Computed values

KAgAsCl6 [C2] / optB88-vdW / atomic volume 28.3 Å³ per atom
ZnCd2Al2S6 [P1] / PET-MAD-S 1.6 (machine-learned potential) / atomic volume 23.1 Å³ per atom
Nb3Au2 [I4/mmm], +2.4% biaxial strain in the (001) plane / HSE06 hybrid DFT / min. optical phonon freq. at Γ (imag. as negative) 91.86 cm^-1
In3Ga2AlN6 [Pmm2] / GGA-PBEsol (remark: without LO-TO splitting) / highest Γ-point phonon frequency 687 cm^-1
Ti5CuAl4 [P4/mmm] / EAM (force field) / min. optical phonon freq. at Γ (imag. as negative) 42.73 cm^-1
MgPtPdGa [Pmmm] / r2SCAN meta-GGA / ΔH_f -0.76 eV atom⁻¹
KZrNO5 [C2/c] / GGA-PBEsol / electron band mass 0.97 m₀
Cs2Cd2SnTe4 [C2/m], -3% strain along [100], no Poisson relaxation / MACE-MPA-0 (machine-learned potential) / E(ε) − E(0) 3.898 meV/atom / stress along the uniaxial loading direction (positive for tension) -1.079 GPa
ordered BaSe2.5S0.5 [C2] / GGA-PBEsol / ΔH_f -1.01 eV atom⁻¹
BaVPO6 [P312], on the lattice of BaVAsO6 / evGW0@PBEsol / calculated electronic band gap 3.62 eV
Ge6S5Se [C2/m] / DFT-LDA / calculated electronic band gap 0.00 eV
B3N2P [P3m1] / GGA-PBEsol / Debye temperature from elastic constants 1260 K
Ti6BSi2 [P-62m] / r2SCAN+rVV10 / calculated electronic band gap 0.00 eV
Tl2Ga2AlAs5 [I-4m2] / r2SCAN+SOC / ΔH_f -0.26 eV atom⁻¹
NaGaPH [P3m1] / r2SCAN meta-GGA / ΔH_f -0.45 eV atom⁻¹
V4TiC4 [I4/m] / GGA-PBEsol / min. optical phonon freq. at Γ (imag. as negative) 208.2 cm^-1